Formula  Case  Functional  Remark  ΔE vs. 0.5 CaTiO3 (perovskite) + 0.5 BiScO3 (perovskite) [meV per formula unit]
Bi/Sc co-doped CaTiO3 perovskite (4 Bi replacing Ca and 4 Sc replacing Ti per 8 f.u.)  single quasirandom configuration, fully relaxed at zero pressure  HSE06 on r2SCAN+rVV10 geometries  not checked against measurements; the perovskite cell's tilts and polarity may come from its cation order  103.8